Computed values

SiHCl3* dissociation to SiCl3* and H* on CH3-precovered (8.8 nm⁻²), Si-terminated C54-TiSi2(111), supercell area of 1.36 nm² | harmonic transition-state theory on rev-vdW-DF2 (remark: this method missed its lab check on clean surfaces' barriers; the barrier may be too high, as the path starts above the reactants' lowest state; the surface itself rearranges; the layer rearranges into a higher form than its reference, and a lower one may exist; may include a further rebuilding of the surface; a lower path, on which other bonds change too, may exist; the barrier may be too low, as DFT didn't follow the whole path; may be too fast, as any rise to the separated fragments isn't counted) | log10 of the reactive sticking probability at 300 °C, assuming no blocking by the layer -13.5
ZnTe (space group F-43m) doped with 5.6×10²⁰ cm⁻³ Na occupying 3.12% of the Zn sublattice, neutral dopants in a periodic supercell, lattice constants fixed at the undoped r2SCAN+rVV10 values, without SOC | LAK on r2SCAN geometries (remark: not checked against measurements) | energy shift of the top of the valence band on doping, with the cores of the host atoms lined up 0.070 eV | unfolded spectral weight of the valence band maximum 95 % | proportion of the VBM wavefunction residing on Na 0.1 % | doping-induced conduction band edge shift (aligned at the host cores) 0.050 eV | Bloch spectral weight of the CB edge 90 % | projection of the CBM state onto Na 0.0 %
Mo(NH2)(PF3)4* → Mo(NH2)(PF3)3* + PF3* on the Mo/N-terminated β-Mo2N(001) surface | optB88-vdW//rev-vdW-DF2 (remark: the same calculation in rev-vdW-DF2 missed its lab check; only an estimate, as no saddle converged) | barrier height from the adsorbed reactant to the transition state 0.08 eV
regular Hf-O bond in the near-interface region of HfO2 on the (0001) surface of GaN, 1.4 Å into the amorphous HfO2 from interface 1, the Ga face, (0001), of GaN against HfO2, total charge 0, reaction: among the atoms of Hf-O + H2, a step that breaks H-H and forms O-H, Hf-H and Hf-H | DFT (r2SCAN) (remark: one path at one site in one model; not checked against measurements) | ΔE = E_final − E_initial -0.02 eV
InSb (space group F-43m) doped with 2.3×10²⁰ cm⁻³ Ge occupying 1.56% of the Sb sublattice, neutral dopants in a periodic supercell, lattice constants fixed at the undoped r2SCAN+rVV10 values, without SOC | DFT (r2SCAN) (remark: the same calculation in HSE06 missed its lab check) | shift of the absorption edge to higher energy 0.236 eV | hole conductivity effective mass 0.367 m₀ | intraband plasma frequency 0.920 eV
wurtzite aluminium nitride [P63mc, No. 186], Mg–Be complex (Mg_{Al}–Be_{Al}), charge -1, spin 1/2, about Cs symmetry, nucleus: N with 4 Al at 1.88 to 1.90 Å, 2.92 Å from the atom with the most spin, mean of 2 alike | hybrid DFT (HSE06) (remark: the sign means little, as η is near 1) | ¹⁴N NQCC 0.13 MHz | EFG asymmetry parameter η 0.90
cubic Cu (copper) [Fm-3m, No. 225], vacancy-mediated Rh diffusion, substitutional on the Cu site, paired with V_Cu | DFT (r2SCAN) | Bader charge of Rh in the lowest-energy configuration -0.42 e | m_Rh, lowest-energy state 0 Bohr magnetons | defect-induced volume change upon relaxation, lowest-energy state -0.5 Å^3 | shortest Rh-Cu distance in the lowest-energy state 2.55 Å
hydroxylated α-quartz SiO2(0001) (9.7 geminal OH/nm²), Ti atom (bonded to 4 F, and to 2 O of the surface) of intact adsorbed TiF4, adsorbed at a surface density of 0.70 × 10¹⁴ per cm² | HSE06 ΔSCF on r2SCAN+rVV10 geometries (remark: its lab check passed, but had no case like this; its calibration, in a metal, may not carry over; less sure, as electrons probably drifted into a level that the hole pulls down; less sure for a transition metal in a compound) | Ti 2p3/2 binding energy (referenced to the vacuum level of the adsorbate-free surface, calibrated to one measured line) 465.59 eV